DFT results

B interstitial at the coincidence-site-lattice interface between RhAl(110) and O-terminated α-SiO₂(0001) (quartz), areal solute density 1/1.25 nm⁻², commensurate 10:6 surface cells, θ = 0°, ε(SiO₂) = 0.9%, -1.1% by r²SCAN (remark: not checked against measurements; an idealized interface, with no sites tried inside the SiO2; the partner has distorted; a lower structure may exist; the conductor would break within itself first; the fracture surfaces are metastable; the bare oxygen-rich face may have a lower form) => free-surface segregation energy from an interstitial site in bulk RhAl (negative if bound), solute on the RhAl fracture surface -4.86 eV